First-principles data

Within r2SCAN+D3(BJ)-ATM, a neutral sulfur vacancy (site 3 of 8) in SnZrNb2S8 (space group P3m1) (48-atom simulation cell) is found to have a density of states within about 0.4 eV of the Fermi level of 0.433 states/eV per atom.